Q: What does ωB97M-V/SMD//B3LYP-D4 with no outer waters give for the aqueous conversion of [SiO(C6H4O2)(OH)2]²⁻ (tetrahedral, singlet, ligand bound by 1 phenolic O) to [Si(C6H4O2)(OH)4]²⁻ (trigonal bipyramidal, singlet, ligand bound by 1 phenolic O) (balanced by liquid water; ligand, in any protonation state: catecholate) (remark: not checked against measurements)?
A: The standard Gibbs energy change at 25 °C is 10.4 kJ/mol.

Task: estimate the LC-ωPBE-D3(BJ)/SMD//B3LYP-D4 with no outer waters result for the aqueous conversion of [MnF2(OH)(H2O)]⁻ (distorted tetrahedral, sextet) to [MnF2(OH)]⁻ (trigonal planar, sextet) (balanced by liquid water) (remark: not checked against measurements).
Answer: standard Gibbs energy change at 25 °C 12.6 kJ/mol

Task: estimate the PBE0-D3(BJ)/SMD//B3LYP-D4 with no outer waters result for the aqueous conversion of [Zr(OH)(H2O)6]³⁺ (pentagonal bipyramidal, singlet) to [Zr(OH)(H2O)7]³⁺ (dodecahedral, singlet) (balanced by liquid water) (remark: not checked against measurements).
Answer: standard Gibbs energy change at 25 °C -0.6 kJ/mol

Task: estimate the ωB97M-V/SMD//B3LYP-D4 with no outer waters result for the aqueous conversion of C2H7O7P2⁻ (singlet, closed by a hydrogen bond from an acidic OH to another of its oxygens, protonated at alcohol O and phosphoryl O ×3) to C2H7O7P2⁻ (singlet, protonated at alcohol O and phosphoryl O ×3) (ligand, in any protonation state: 1-hydroxyethane-1,1-diphosphonate) (remark: not checked against measurements).
Answer: standard Gibbs energy change at 25 °C 20.8 kJ/mol